α-cristobalite SiO2(101) with 4.9 NH2 per nm², surface N atom (bonded to H and Si, and to Al of the adsorbate; 0.1 Å below the adsorbate-free surface's top heavy atom) beside the adsorbed product of the step N-H* + AlMe2(OiPr) → N-AlMe(OiPr)* + CH4, coverage 0.61 per nm² | r2SCAN+rVV10 (remark: one of several forms of this termination; the surface is metastable, as it has a lower form; the product may have lower forms) | r(N-H) 1.01 Å | r(N-Si) 1.68 Å | nitrogen–aluminum bond distance to the adsorbate 1.83 Å
otherwise clean germanium (001)-(2×1) surface, reaction NH2* → NH* + H* (decomposition of an adsorbed fragment; the group's H moves to a surface Ge atom that is three or more bonds from its site, and its N atom bonds to a surface Ge atom that is bonded to its site) at the two atoms of one dimer (Ge-NH2 and Ge-H), 2.56 nm² surface cell | r2SCAN+rVV10 (remark: this method missed its lab check on barriers) | ΔE‡ 1.96 eV | Ea,rev (from an intermediate) 1.32 eV
rock-salt magnesia, (Na_Mg–Na_Mg) defect complex, charge -1, spin 1/2, about C2v symmetry, nucleus: Mg with 6 O at 2.09 to 2.11 Å, 3.43 Å from the atom with the most spin, mean of 2 alike | r2SCAN on HSE06 geometries (remark: HSE06, which gave the structure, may spread the hole too far) | CQ(²⁵Mg) 0.67 MHz | Voronoi spin population of the atom -0.002 electrons
m-phase HfO2(001) on an amorphous SiO2 layer, Hf atom (bonded to 1 H at 1.99 Å and 7 O at 2.07 to 2.39 Å; bonded to the added H; 4.2 Å into the monoclinic HfO2 from the interface) at interstitial H (charge -1; 4.5 Å into the monoclinic HfO2 from the interface) in a stack | HSE06 ΔSCF (remark: atoms' shifts narrowly missed their lab check; one small model of the interface; the frozen core made Hf's shifts 21% too large in test molecules) | Hf 4f BE shift vs. the mean BE inside defect-free m-HfO2 -0.51 eV
amorphous ternary oxide containing indium and zinc in a mole ratio of 5 to 1, Zn atom (bonded to 4 O at 1.93 to 2.05 Å), defect-free, melt-quenched sample 3 | HSE06 on r2SCAN geometries (remark: such values missed their lab check; a learned potential made the glass) | ⁶⁷Zn quadrupolar coupling constant C_Q 21.6 MHz
Si4O5N2/Si(001), Si atom (bonded to 1 H at 1.47 Å, 1 N at 1.71 Å and 2 Si at 2.33 to 2.35 Å; bonded to the added H; 1.2 Å into the Si from the interface) at interstitial H (charge 0; spin moment 1 μB; at the interface) in a stack | HSE06 ΔSCF (remark: atoms' shifts narrowly missed their lab check; one small model of the interface; the mean of any spin-split line; atoms move off their sites; the frozen core made Si's shifts 12% too large in test molecules) | Si 2p core-level shift relative to the mean binding energy inside defect-free Si 0.44 eV
protonolysis reaction AlH(CH3O)(CH3)(g) + CH3OH(g) → AlH(CH3O)2(g) + CH4(g) | ωB97M-V//ωB97X-D3(BJ) | heat of reaction ΔH at 298 K -135.4 kJ mol⁻¹ | Gibbs free energy of reaction at 100 °C and 1 bar -125.4 kJ mol⁻¹ | Gibbs free energy of reaction at 200 °C and 1 bar -122.3 kJ mol⁻¹ | Gibbs free energy of reaction at 300 °C and 1 bar -119.0 kJ mol⁻¹ | Gibbs free energy of reaction at 400 °C and 1 bar -115.5 kJ mol⁻¹
tetragonal SrTiO3(001) in a reconstructed, hydroxylated SrO-terminated form with OH shared between two Sr and lattice OH, after Br substitution of 1.7 OH nm⁻², 1.21 nm² surface cell | RPBE//r2SCAN+rVV10 | change in vacuum level on surface modification, aligned to the potential in the slab interior 1.56 eV
hydroxylated (0001) slab of hexagonal La2O3 (OH coverage: 10.0 nm⁻²), surface O atom (bonded to H and 2 La, and to Hf of the adsorbate; level with the adsorbate-free surface's top heavy atom) beside the adsorbed product of the step O-Hf(NMe2)3* + H2O → O-Hf(NMe2)2(OH)* + HNMe2 (earlier: Hf(NMe2)4 binds at O-H and loses NMe2 as HNMe2), coverage = 0.83/nm2 | HSE06 ΔSCF on r2SCAN+rVV10 geometries (remark: its lab check passed, but had no case like this; one of several forms of this termination; the surface is metastable, as it has a lower form; the product may have lower forms; a little less sure, as it converged slowly) | O 1s core-level binding energy (CLBE, from the surface's pre-adsorption vacuum level, aligned to one measured peak) 534.79 eV
Si3H8 adsorbed on Co/Si-terminated CoSi(100) precovered with 8.5 Cl per nm², 1.17 nm² cell | RPBE//rev-vdW-DF2 (remark: the same calculation in rev-vdW-DF2 missed its lab check on clean surfaces; the surface itself rearranges; it may split as it lands) | adsorption energy E_ads (negative = bound) 0.23 eV
NbSi2 (niobium disilicide) in P6_222, Zr impurity, element-rich limits at μi = μi(pure element) or where a vacancy formation energy reaches zero, other compounds neglected | optB86b-vdW on r2SCAN geometries (remark: the same calculation in r2SCAN missed its lab check; this route is in doubt) | Q (V_Nb mechanism, equilibrium, Nb-rich, from the most stable site) 8.24 eV | Si-rich equilibrium activation enthalpy of diffusion via V_Nb, with its most stable site as the zero of energy 6.65 eV
symmetrically dimerized bare diamond(100)(2×1) surface, N atom (bonded to 2 C) of intact adsorbed pyridine, coverage = 0.99/nm2 | PBEsol ΔSCF on r2SCAN+rVV10 geometries (remark: not checked against measurements; less sure, as electrons probably drifted into a level that the hole pulls down) | N 1s core-level shift vs. N bonded to 2 C in gas-phase pyridine -0.82 eV
BaTiO3 (barium titanium oxide) in P4mm, tetragonal perovskite, shear loading on (010) toward [101] with all other stresses fully relaxed | DFT (PBEsol) (remark: the same calculation in r2SCAN missed its lab check; in r2SCAN the structure is unstable, or nearly so, even before it's strained; the structure may change to another form before the highest stress; the functionals may not fail in the same way; earlier instabilities weren't tested) | τ_ideal (true shear stress, first peak) 10.6 GPa
amorphous In-Ga-Zn oxide (In:Ga:Zn = 1:1:4), O atom (bonded to 2 In and 2 Zn; 2.34 Å from the defect) at interstitial H (charge -1; as H on metal; nearest metals In at 1.8 Å, In at 2.1 Å, Zn at 2.2 Å, Zn at 2.4 Å and Zn at 3.2 Å) | r2SCAN meta-GGA (remark: not checked against measurements; a learned potential made the glass; usually not the lowest form at this charge; without the cell's charged background, about 0.2 eV higher per unit of positive charge; with the core hole its sign may differ) | initial-state O 1s core-level binding energy shift relative to the O average in the defect-free film 0.18 eV | initial-state chemical shift of the O 1s XPS binding energy from the same atom's defect-free value -0.33 eV
Ta/Mo(110) (single adatom, 3% biaxial tensile strain) | r2SCAN+rVV10 | closest Mo separation at the diffusion saddle point (lowest-barrier hop) 2.41 Å | vertical distance above the clean surface's outermost atom at the saddle of the minimum-barrier hop 1.87 Å | Bader charge at the transition state of the lowest-barrier hop 0.24 e | unsigned Hirshfeld spin moment of the adatom in the transition state for the easiest hop 0.00 μ_B
Si dangling bond (backed by three O) with added S near the interface of SiO2 on Si0.75Ge0.25(110) strained to Si, 4.3 angstroms inside the SiO2 (amorphous) from interface 2 | HISS (remark: one site in one model; the site was built around H, so may be tight; a lower structure may be missing; not checked against measurements) | passivation reaction energy (negative if exothermic) exchanging atoms with orthorhombic S8 (Fermi level at mid-gap of Si0.75Ge0.25) -0.65 eV | passivation reaction energy (negative if exothermic) from H2S, releasing H2 (Fermi level at mid-gap of Si0.75Ge0.25) -0.16 eV
amorphous-phase Ga2O3, O atom (bonded to 3 Ga; 2.77 Å from the defect) at an O vacancy (charge +2; the missing O was bonded to 3 Ga; nearest metals Ga at 1.6 Å, Ga at 2.0 Å, Ga at 2.1 Å, Ga at 3.6 Å and Ga at 3.6 Å) | r2SCAN meta-GGA (remark: such values missed their lab check; a learned potential made the glass; includes a lasting rearrangement of the glass) | C_Q(¹⁷O) 5.40 MHz | asymmetry ηQ of the quadrupole coupling tensor 0.10
Ta2N in P-31m, Ar trapped at a vacancy of N, the lowest of the inequivalent N sites, Ar next to 4 Ta and 2 N, host Ta displaced off the lattice sites | PBEsol on rescaled r2SCAN geometries (remark: not checked against measurements; the lowest interstitial has a host atom off its site, which may take a high barrier to reach; in the undisturbed crystal it would dissolve less, bind to vacancies more strongly and perhaps move faster) | binding energy Eb between the vacancy and the Ar interstitial (zero-point vibrations omitted, positive if binding is favourable) 1.22 eV | Ar–vacancy binding energy (relative to interstitial Ar, positive for attraction, with r2SCAN ZPE correction) 1.21 eV
adsorbate-free Cu(110), one impact of a neutral 25 eV Ar atom, θ = 0° from the surface normal, impact parameter b = 1.25 Å (Cu, top layer) and 1.01 Å (Cu, depth 1.1 Å), T_slab = 0 K, depth = 0 at the topmost host atom, negative above | r2SCAN molecular dynamics (remark: one trajectory, not a mean) | E_kin of the projectile at 41.4 fs 4.53 eV | E_kin of the projectile at 43.4 fs 3.22 eV | E_kin of the projectile at 65 fs 1.90 eV | E_kin of the projectile at 83.8 fs 2.90 eV | E_kin of the projectile at 117.3 fs 3.23 eV | E_kin of the projectile at 133.7 fs 3.23 eV
protolytic ligand substitution of Ti(CH3)Cl3(g) with CH3CH(CH3)OH(g) that produces Ti(CH3CH(CH3)O)Cl3(g) and releases CH4(g) | PBE0-D3(BJ)//ωB97X-D3(BJ) (remark: the same calculation in ωB97M-V missed its lab check on transition metals' reaction enthalpies) | heat of reaction ΔH at 298 K -180.4 kJ mol⁻¹
Sr-Ti co-doped h-BN-like AlN (25% Sr, 25% Ti of cation sites), constrained to be planar, zero stress, one Al24Sr12Ti12N48 special quasirandom structure (SQS) | DFT-LDA (remark: not checked against measurements) | unit-cell parameter a 3.545 Å | lattice parameter c 4.460 Å
c-elemental silicon, (Sn_Si–Te_Si) defect complex, total magnetic moment 0 μB for q = +2 and 1 μB for q = +1 | HSE06 hybrid DFT (remark: other motions may carry the capture; such barriers missed their lab check, and real ones can be far lower) | Marcus-theory energy barrier to electron capture, initial charge +2 0.92 eV
GaAs (gallium(III) arsenide) in F-43m, Sn_Ga at the Ga core of the 30° Shockley partial dislocation, Burgers vector 1/6⟨112⟩, line along ⟨110⟩, glide plane (111), core structure: glide set, with its core atoms paired along the line, one defect per 16.0 Å of line | r2SCAN meta-GGA (remark: this method missed its lab check in Si; includes the potential of a charged line, which depends on the cell) | defect–dislocation interaction energy, attraction counted as positive, Fermi energy 0.18 eV above the valence band edge 0.61 eV | defect–dislocation interaction energy, attraction counted as positive, Fermi energy 0.88 eV above the valence band edge 0.61 eV
an NbOI2-type monolayer of ZrOI2, relaxed from a polar start | r2SCAN+rVV10 (remark: not checked against measurements; it has no polar well) | thickness d (outermost atomic plane to outermost atomic plane) 4.19 Å
In-Ga-Zn oxide (amorphous, 5:1:6 metal atomic ratio), 10 O atoms (those within 4 Å of the defect) at an O vacancy holding one H (charge +1; as H on metal; the missing O was bonded to 2 In and 1 Ga; nearest metals Ga at 1.8 Å, In at 2.5 Å, In at 2.5 Å, Zn at 3.2 Å and In at 3.6 Å) | r2SCAN meta-GGA (remark: not checked against measurements; a learned potential made the glass; without the cell's charged background, about 0.2 eV higher per unit of positive charge) | mean O 1s binding energy shift in the initial-state approximation, relative to the same atoms without the defect 0.09 eV
substitution step from [Hf(OH)4(H2O)2] + C6H5NO2 to [Hf(C6H4NO2)(OH)3(H2O)2] + H2O in water, ligand, in any protonation state: picolinate | PBE0-D3(BJ)/SMD//B3LYP-D4 with 12 explicit outer waters (remark: not checked against measurements, and ωB97M-V/SMD's mean absolute error on binding constants is 2.5 log units) | log_10 K (25 °C) 4.3
ZnO (P63mc) with P on 1.39% of the Zn sites (5.9×10²⁰ cm⁻³), periodic array of neutral dopants, at the undoped r2SCAN lattice, site symmetry 3m, no spin-orbit coupling | r2SCAN meta-GGA (remark: the same calculation in HSE06 missed its lab check) | c-axis optical effective mass of the undoped host at the same electron density in the rigid-band approximation 0.509 m_e | rigid-band optical mass m*_opt perpendicular to c of the undoped crystal at matched electron density 0.530 m_e
Si2N2O (disilicon dinitride oxide) in Cmc2_1, (C_N–C_N) defect complex, charge-state-specific ground-state geometry | HSE06 hybrid DFT (remark: not checked against measurements) | relaxation volume in charge state +2 with the Fermi level at the valence band maximum 4.2 Å^3 | relaxation volume in charge state +2 with the Fermi level at the conduction band minimum 22.8 Å^3 | formation energy shift per percent of tensile biaxial (001) strain, q = +2, at EF = EV 105 meV/% | ∂E_form/∂ε for [100] uniaxial loading with free lateral relaxation, tensile strain positive, charge +2, Fermi energy at the VBM -30 meV/%
gas-phase dissociation NMe2Pr⁺ → nPr + NMe2⁺ (rearranged), parent molecule: N,N-dimethylpropylamine | ωB97M-V//ωB97X-D3(BJ) (remark: not checked against measurements) | E_diss at 0 K 1.49 eV
baddeleyite (zirconium oxide), Mo_Zr, charge -1, spin 3/2, about C1 symmetry, nucleus: Zr with 7 O at 2.06 to 2.27 Å, 3.18 Å from the atom with the most spin | PBEsol on HSE06 geometries (remark: not checked against measurements) | ⁹¹Zr quadrupole coupling constant CQ -21.2 MHz
m-hafnium dioxide, (Sr_Hf–V_O) defect complex, O site, CN = 3 (Hf), d_avg = 2.08 Å, M = 1 μB (q = -1), 0 μB (q = -2) | HISS (remark: such barriers missed their lab check, and real ones can be far lower) | Eb,n (classical, CC diagram, q = -1 before capture) 0.00 eV | Marcus-theory energy barrier to electron capture, initial charge -1 0.00 eV
vacuum-separated Hf0.5Zr0.5O2 (101) slab containing 6 cation planes and constructed from the tetragonal structure (space group P42/nmc), indexed on a 3.6 × 3.6 × 5.2 Å cell, Hf and Zr in alternate planes, bare, doped with 1 Ta for Hf and 1 N for O per 45 Å² cell, dopants in the outermost cation layer | PBEsol on r2SCAN+rVV10 geometries (remark: not checked against measurements; the doped film is only metastable) | E_sol relative to monoclinic TaON (taken up) and monoclinic HfO2 (given off) 0.154 eV per Ta | ΔE_vac(doped) − ΔE_vac(undoped) with ΔE_vac taken as dopant-side face minus far face 0.23 eV